DFT results

| crystal | case | functional | remark | vertical +1 → 0 trap level referenced to the VBM of 4H-SiC [eV] | structural relaxation energy after vertical charging, q = +1 to q = 0 [eV] | vertical 0 → +1 trap level referenced to the VBM of 4H-SiC [eV] | structural relaxation energy after vertical charging, q = 0 to q = +1 [eV] | mass-weighted distortion ΔQ (+1/0) [amu^½ Å] |
|---|---|---|---|---|---|---|---|---|
| substitutional nitrogen on the silicon site in the vicinity of the polar-face 4H-SiC/SiO₂ interface | in 4H-SiC at a depth of 0.6 Å from its C-face (0001̄) interface with SiO₂ (no. 2), 4 C in the site's first shell | HSE06 hybrid DFT | one site in one model; includes a wider rearrangement of the stack; this method missed its lab check | 2.31 | 0.45 | 1.41 | 0.45 | 1.0 |